DFT results

[HSE06] HfTi3O8 in Immm, No. 71, +1.6% uniaxial strain parallel to [100]: calculated smallest direct gap = 3.750 eV, hole mass (harmonic mean over directions) = 1.948 m_e, energy relative to the unstrained cell = 3.476 meV/atom, uniaxial stress, positive in tension = 6.358 GPa
[HSE06+D3] elemental sulfur in P3221, No. 154: calculated smallest direct gap = 3.639 eV, hole mass (harmonic mean over directions) = 1.645 m_e